Task: estimate the DD-r2SCANH+SOC result for AlGaB3N5 (R3m) (under 5 GPa pressure).
Answer: computed energy band gap 4.37 eV

Q: What does SCAN give for PbSiC3 (R-3m)?
A: The DOS near E_F (about ±0.2 eV) is 0.103 states/eV per atom.

Q: What does PET-OMat-S (machine-learned potential) give for NiRu3Mo2 (P3m1)?
A: The V/N is 14.0 Å3/atom.

Task: estimate the PBEsol result for InLa2CaS (P4/mmm).
Answer: elastic stiffness constant C33 105.9 GPa, elastic stiffness constant C44 18.72 GPa, Voigt-Reuss-Hill Poisson ratio ν_VRH 0.266, polycrystalline longitudinal sound velocity 4.239 km s⁻¹, polycrystalline shear wave velocity 2.393 km s⁻¹ and Debye temperature from elastic constants 251.8 K

Task: estimate the PBEsol result for Pb4Ni (Fmmm).
Answer: DOS near E_F (about ±0.4 eV) 0.585 states/eV per atom and highest Γ-point phonon frequency of the simulation cell 139.5 cm^-1

Task: estimate the LAK result for Sc2PS (P4/mmm).
Answer: DOS near E_F (about ±0.4 eV) 0.359 states/eV per atom

Task: estimate the PBEsol+SOC result for Pd2Fe2Cr (I4/mmm) (under 4.5 GPa pressure) (remark: doubtful).
Answer: maximum on-site orbital magnetic moment (absolute value) 0.061 μB

Task: estimate the HSE06 result for HgZn4MgO6 (C2).
Answer: D_calc 7.679 g/cm^3, mean nearest-neighbour distance 2.078 Å, length of lattice vector a 5.359 Å, b 9.324 Å, c 5.357 Å and ∠(a, c) of the conventional cell 109.8 deg

Q: What does PBEsol give for CdAu2GeTe4 (I-42m) (at the lattice parameters of Au2CdSiTe4)?
A: The computed energy band gap is 0.00 eV.

Q: What does N12 give for AlTa3C2 MAX phase (under uniaxial strain of +0.5% in the [1-100] direction)?
A: The DOS near E_F (about ±0.4 eV) is 0.204 states/eV per atom.

Q: What does HSE06 give for AlPt2TiCa (I-4m2)?
A: The computed energy band gap is 0.00 eV.

Task: estimate the PBEsol result for CdPb4STe4 (R3m) (under +3.6% shear between [11-20] and [1-100]).
Answer: energy relative to the unstrained structure 2.530 meV per atom and σ_shear 0.746 GPa